compound	space group	system	method	remark	formation energy relative to that of P's most stable site (extreme Ti-rich limit, where a native defect costs no energy) [eV]	formation energy relative to that of P's most stable site (extreme Si-rich limit, where a native defect costs no energy) [eV]	formation energy relative to that of P's most stable site (chemical potentials midway between their two extremes) [eV]
TiSi2	Cmcm, #63	phosphorus displaced off-center from the titanium lattice site	r2SCAN	not checked against measurements	4.75	1.10	2.92